First-principles data

TaRuTe4 (No. 31), r2SCAN structure, axes a < b < c / r²SCAN (remark: without dispersion, so weakly bound layers or chains may lie too far apart) / ballistic conductance per area (across the (001) plane): 0.0614 ×10¹⁵ S/m² / ballistic conductance per area (across the (100) plane): 0.254 ×10¹⁵ S/m² / ballistic conductance per area (across the (010) plane): 0.0892 ×10¹⁵ S/m² / ballistic conductance per area (across the (110) plane): 0.245 ×10¹⁵ S/m² / ballistic conductance per area (across the (101) plane): 0.246 ×10¹⁵ S/m² / ballistic conductance per area (across the (011) plane): 0.0835 ×10¹⁵ S/m²
CH4 on the bare p(2×2)-reconstructed Si(100) surface with buckled dimers, coverage 0.85 per nm², intact / r²SCAN+rVV10 (remark: this method missed its lab check) / adsorption energy (negative if bound): -0.18 eV
Mo(110)-(2×1)-O (θ = 1/2, 3-fold hollow sites), C atom (bonded to H, 2 C and Ru; one of 5 alike) of intact adsorbed RuCpEt(CO)2, coverage 0.89 per nm² / r²SCAN ΔSCF on r²SCAN+rVV10 geometries (remark: not checked against measurements) / core-level C 1s binding-energy shift (relative to C bonded to H, 2 C and Ru in gaseous RuCpEt(CO)2, after adding the adsorbate-free surface's work function): -1.15 eV / initial-state part of the C 1s shift (relative to C bonded to H, 2 C and Ru in gaseous RuCpEt(CO)2, after adding the adsorbate-free surface's work function): 0.72 eV / final-state (screening) part of the C 1s shift (relative to C bonded to H, 2 C and Ru in gaseous RuCpEt(CO)2, after adding the adsorbate-free surface's work function): -1.87 eV
Cl_i in a-In-Ga-Zn-O (In:Ga:Zn = 4:1:1), at a site where it rests at charge -1 as a chloride ion, with Cl bonded to Zn at 2.47 Å, In at 2.49 Å, In at 2.75 Å, In at 2.96 Å, Fermi level at the conduction band minimum, against ½Cl2 / r²SCAN (remark: a learned potential made the glass; not checked against measurements; one site in one model) / formation energy (charge -1): -0.01 eV
ZrO2 in the tetragonal P42/nmc structure with Ca replacing 3.12% of the cations, charge-balanced by vacancies on 1.56% of the O sites, clamped to the polar phase's (111) plane at +2% biaxial strain, in its own lowest orientation, one quasi-random Zr31CaO63 cell / PBEsol (remark: not checked against measurements; the tetragonal cell is distorted, and is tetragonal only on average) / calculated band gap (counting any defect levels): 3.9 eV
monoclinic ZrO2 (P21/c), Os on Zr's site, net spin 2 μB at charge 0 and 1 μB at charge -1 / r²SCAN (remark: such barriers missed their lab check, and real ones can be far lower) / classical capture barrier from the configuration-coordinate curves (electron capture at charge 0): 0.11 eV / Marcus capture barrier (electron capture at charge 0): 0.10 eV
the gas-phase dissociation HfCl2I⁻ → HfCl2⁻ + I / ωB97M-V//ωB97X-D3(BJ) (remark: not checked against measurements; includes a large, rough spin-orbit shift) / dissociation energy at 0 K: 3.55 eV
gaseous CoH⁻, quartet, anion of: cobalt monohydride / ωB97X-D3(BJ) (remark: a ground state's spin is unsure) / Hirshfeld charge on the Co atom: -0.74 e / Hirshfeld charge on the H atom: -0.26 e / Hirshfeld spin population on the Co atom: 2.90 / Hirshfeld spin population on the H atom: 0.09